DFT results

[MACE-MPA-0+D3(BJ) (machine-learned potential)] hafnium zirconium chloride HfZrCl8 (space group P-1, #2), m/n superlattice, m = 2, n = 2: E_f = -2.0 eV/atom
[DFT (PBE)] BaCaNCl (space group R3m, #160) (remark: doubtful): mean separation ⟨d⟩ between barium and its 3 closest neighbors = 2.680 Å